DFT-PBEsol gives β-Co2As2O7 [C2/m] (remark: doubtful: it relaxed to a cell whose proportions differ from the given one's by over 8%) a largest atomic spin magnetic moment of 2.528 μB.

hybrid DFT (HSE06) gives BaCoTaO5 [C2/c] a largest atomic spin magnetic moment of 3.037 μB.

HISS predicts that tetragonal GdNi2O4 [I41/a] has a largest atomic spin magnetic moment of 6.941 μB.

MS-PBEl gives Cs4FeO3 [P-1] a largest atomic spin magnetic moment of 3.392 μB.

DFT (r2SCAN) gives a Ga dopant on a Zr site in monoclinic ZrO2 (1/8 substitution) a largest atomic spin magnetic moment of 0.613 μB.

DFT (r2SCAN) gives the trigonal RbLiRuF6 (11-20) surface [P312] (10.6 Å thick film) a largest atomic spin magnetic moment of 2.415 μB.

GAM gives the monoclinic TbHO2 (010) surface (3.6 Å thick film) a largest atomic spin magnetic moment of 5.704 μB.

hybrid DFT (HSE06) predicts that tetragonal V2MnGeN [I4/mcm] (remark: doubtful) has a largest atomic spin magnetic moment of 3.706 μB.

WC predicts that trigonal Ba2NiF6 [P-3m1] has a largest atomic spin magnetic moment of 1.679 μB. As measured, Ba2NiF6 (tetragonal, I4/mmm) has an ordered moment of 1.9 μB (for Ni, 4.2 K).

DFT-PBEsol predicts that cubic Y4FeGa12 [Im-3m] has a largest atomic spin magnetic moment of 1.384 μB.

hybrid DFT (HSE06) predicts that Sb substituting for Se in MgPb2S2Se [I4/mmm] (1 in 5) has a largest atomic spin magnetic moment of 0.290 μB.

MS0 gives rhombohedral In2PbMnCl6 [R-3] a largest atomic spin magnetic moment of 4.529 μB.